With r2SCAN on HSE06 geometries, we obtain for F on O's site next to N on O's site in rutile SnO2 (P42/mnm) (charge +1, spin 1/2, about C2v symmetry) a net unpaired spin on all fluorine atoms combined of 0.00 electrons, a net unpaired spin on all nitrogen atoms combined of 0.92 electrons, a net unpaired spin on all oxygen atoms combined of 0.11 electrons and a net unpaired spin on all tin atoms combined of -0.02 electrons. Calculations on a complex of a F substitutional on O and a H interstitial in zircon (ZrSiO4) (q = +1, S = 1/2, approximately C1 symmetry) with DFT-HSE06 (remark: this charge is never the stable one) yield a net unpaired spin on all fluorine atoms combined of 0.04 electrons, a net unpaired spin on all hydrogen atoms combined of 0.01 electrons, a net unpaired spin on all oxygen atoms combined of 0.19 electrons, a net unpaired spin on all silicon atoms combined of 0.02 electrons and a net unpaired spin on all zirconium atoms combined of 0.75 electrons.